Calculated properties

According to HSE, a neutral W vacancy defect (next to 3 Mo and 5 W) in W4Mo3 in C2/m, No. 12 (28-atom cell) has a N(E) within ~0.4 eV of EF of 0.398 states/eV per atom.
At the GAM level, Ti3In2Se6 (010) in C2/m, No. 12 (16.0 Å film) (remark: doubtful: it includes the strain energy of another functional's geometry) shows a surface energy γ of 0.17 J m⁻².
According to GGA-PBEsol, WTiSiGe3 in C2 has a mean atomic volume of 14.8 Å³ per atom.
At the LDA level, the (10-11) surface of ScCo6Ge6 in P6/mmm (7.5 Å film) (remark: doubtful: it includes the strain energy of another functional's geometry) shows a surface energy γ of 1.96 J m⁻².
At the PET-OMat-S (machine-learned potential) level, Y4IrAg3 in P4/mmm, No. 123 shows a bulk modulus K of 73 GPa.
According to r²SCAN+SOC, neutral Sc on the Rh site in MgScRhPt in F-43m, No. 216 (32-atom cell, from the pure elements) has a formation enthalpy of 1.62 eV.
According to r²SCAN, Ta8VN9 in R3m, No. 160 (far pair) has a N(E) within ~0.4 eV of EF of 0.050 states/eV per atom.
According to GGA-PBEsol, ZrNbMn4 (10-10) in P-3m1, No. 164 (4.2 Å film) has a work function Φ of 3.87 eV.
At the r²SCAN level, Pd4Pt4Si in Cm shows a Pd–neighbour distance averaged over the 12 closest atoms of 2.761 Å and a Pt–neighbour distance averaged over the 12 closest atoms of 2.757 Å.
At the GGA-PBEsol level, Ba6Mg5Ag (010) in Cmmm, No. 65 (9.0 Å film) shows a surface energy γ of 0.51 J m⁻².
At the r²SCAN level, Ti4CuBi2 (101) in I4/mcm, No. 140 (6.5 Å film) shows a surface energy γ of 1.46 J m⁻².
At the PBEsol+SOC level, Ni4Zn (10-11) in R-3m, No. 166 (4.3 Å film) shows a calculated band-gap energy of 0.00 eV.
According to LDA, Ir4Co5 (110) in I4/mmm, No. 139 (11.0 Å film) has a N(E) within ~0.2 eV of EF of 1.730 states/eV per atom, a degree of spin polarisation around EF of -21.34 % and a maximum spin magnetic moment on a single atom of 1.482 μ_B.
According to GGA-PBEsol, FrCuO in Cmcm, No. 63 has an electron effective mass of 0.58 m_e.
According to GGA-PBEsol, W2Mo9 in C2/m, No. 12 has a calculated band-gap energy of 0.00 eV.
At the r²SCAN level, a neutral Mg interstitial in Mg2RhIn3 in Pmma (24-atom cell, from the pure elements) shows a formation enthalpy of 1.39 eV.
According to GGA-PBEsol, Re incorporated on the Al sublattice in CuAl2O4 spinel (1 in 8) (remark: doubtful) has a substitution energy E_sub of 3.96 eV.
At the AM05 level, vanadium incorporated on the Ir sublattice in B2 IrAl (1 in 16) (remark: doubtful: it includes the strain energy of another functional's geometry) shows a substitution energy E_sub of 1.47 eV.
According to r²SCAN-L, Zn substituting for Pd in PdAl in P213 (1 in 16) has a N(E) within ~0.4 eV of EF of 0.181 states/eV per atom.
According to vdW-DF-cx, KNa2VO4 (100) in I-42m, No. 121 (14.3 Å film) (remark: doubtful: it includes the strain energy of another functional's geometry) has a surface energy γ of 0.64 J m⁻².
At the r²SCAN level, a (10-10)-oriented film of PtAg5 (about 13 Å thick ({11-20} on the underlying hexagonal axes)) shows a work function Φ of 4.25 eV.
At the r²SCAN+rVV10+SOC level, GaAl2N3 (010) in Cc, No. 9 (14.1 Å film) (remark: doubtful: it includes the strain energy of another functional's geometry) shows a surface energy γ of 2.50 J m⁻².
According to PET-OMat-S (machine-learned potential), Te incorporated on the Br sublattice (site 2 of 2) in FeZrBr6 in C2/m, No. 12 (1 in 24) (remark: doubtful: it includes the strain energy of another functional's geometry) has a substitution energy E_sub of 1.91 eV.
At the HISS level, Na2ThF6 in P321, No. 150 shows a calculated direct gap Eg,dir of 10.31 eV.
According to r²SCAN+D3(BJ)-ATM, Mg4Pt2Ga3 (001) in C2/m, No. 12 (10.9 Å film) has a surface energy γ of 1.21 J m⁻².
At the r²SCAN level, Pd4Te in P-421c shows a calculated band-gap energy of 0.00 eV.
Experiment gives PbSnS2 (Pnma) an optical gap of 1.05 eV. At the HISS level, PbSnS2 in P-3m1 shows a calculated band-gap energy of 0.31 eV.
According to r²SCAN, MnCo2 (010) in Cmcm, No. 63 (12.7 Å film) (remark: doubtful) has a magnetic moment per atom of 2.24 μB/atom.
According to vdW-DF, H incorporated on the O sublattice (site 1 of 4) in Ba2ZnO3 in C2/c, No. 15 (1 in 12) has a substitution energy E_sub of 5.13 eV.
According to LDA, Mn substituting for Cu (site 1 of 2) in famatinite Cu3SbS4 in I-42m (1 in 12) has a N(E) within ~0.4 eV of EF of 0.332 states/eV per atom, a degree of spin polarisation around EF of 0.14 %, a total magnetic moment per cell of 4.352 μ_B and a maximum spin magnetic moment on a single atom of 4.368 μ_B.
According to r²SCAN+D3(BJ), ScBi4SbTe9 in Cm, No. 8 has a hole effective mass (harmonic mean over directions) of 0.332 m_e.
At the LDA level, Ge incorporated on the Ga sublattice (12-fold site) in ZrIrGa5 in P4/mmm, No. 123 (1 in 20) shows a N(E) within ~0.4 eV of EF of 0.382 states/eV per atom.